First-principles data

| Compound | Space group | Functional | Result |
|---|---|---|---|
| Ca3Zn2Ga9 | Immm | r2SCAN meta-GGA | Zn 3d PDOS per atom integrated over occupied states 10; mean energy of the filled zinc 3d states measured from the Fermi level -7.88 eV; Ga 4s PDOS per atom integrated over occupied states 1.2; mean energy of the filled gallium 4s states measured from the Fermi level -6.64 eV; Ga 4p PDOS per atom integrated over occupied states 2.5; mean energy of the filled gallium 4p states measured from the Fermi level -3.46 eV |
| BiCdS2Br | C2/m | GW (G0W0 from r2SCAN) | calculated band gap 2.72 eV |